crystal  functional  remark  segregation energy from its most stable site in bulk Mo (negative if bound) [eV]
B diffusion along the Σ13 (510)[001] STGB in bcc Mo  DFT (PBEsol)  the same calculation in r2SCAN missed its lab check  -3.95